r2SCAN predicts that FeNb3S6 (P6322) has a colour CIELAB (L*) of 67, a colour CIELAB (a*) of -2, a colour CIELAB (b*) of -3 and a colour CIELAB (C*) of 4.
r2SCAN gives Y2Co17H3 (R-3m) a site moments (Y) of -0.16 μB.
r2SCAN gives Tl2RuCl2F4 (P-1) a mean electron effective mass of 20.00 electron masses.
r2SCAN gives HfZr2P2 (P4/mbm) a colour CIELAB (L*) of 73, a colour CIELAB (a*) of 4, a colour CIELAB (b*) of 0.00 and a colour CIELAB (C*) of 4.